Task: estimate the HSE06-D3(BJ) on r2SCAN+rVV10 geometries result for a bilayer of α-In2Se3-type Ga2S3 (fourfold side down) on α-In2Se3-type Ga2S3 (fourfold side up) in AcBbA AcCbA stacking (atomic planes listed from the bottom, A/B/C for anions and a/b/c for cations) (remark: not checked against measurements; sensitive to the layer spacing, which this method didn't relax).
Answer: energy relative to AcBbA BaAcB stacking 94.83 meV per unit cell

Task: estimate the PBEsol on HSE06 geometries result for interstitial N (N_i) in wurtzite GaN (P6_3mc) (charge 0, spin 1/2, about Cs symmetry, nucleus: Ga with 4 N at 1.90 to 1.93 Å, 1.9 Å from the atom with the most spin).
Answer: e²qQ/h for ⁶⁹Ga 12.8 MHz and Voronoi spin population of the atom 0.008 electrons

Q: What does rev-vdW-DF2 give for loss of one H atom from adsorbed COOH to the surface, forming CO2* and H*, on Al-terminated RuAl(100)?
A: The breaking O-H bond distance at the TS is 1.21 angstrom, the magnitude of the imaginary frequency at the transition state in the rigid-slab approximation is 1301 cm-1, the net QTAIM charge on the adsorbate in the transition state is -1.55 e and the ΔE_ZPE‡ for the forward reaction is -0.19 eV.

Q: What does r²SCAN give for a Ga atom (bonded to 5 O; 2.75 Å from the defect) at an O vacancy holding one H (charge -1; as H on metal; the missing O was bonded to 1 In, 1 Ga and 1 Zn; nearest metals In at 1.9 Å, Ga at 2.1 Å, Zn at 2.1 Å, Ga at 2.8 Å and Ga at 3.2 Å) in amorphous-phase InGaZnO4 (remark: not checked against measurements; a learned potential made the glass; it may ionize in a larger cell; metals trap two of the electrons, and in HSE06 such forms are almost never as stable as charge +1; without the cell's charged background, about 0.2 eV higher per unit of positive charge; with the core hole its sign may differ)?
A: The initial-state Ga 1s core-level binding energy shift relative to the Ga average in the defect-free film is 0.12 eV and the initial-state Ga 1s core-level binding energy shift relative to the same atom in the defect-free structure is 0.01 eV.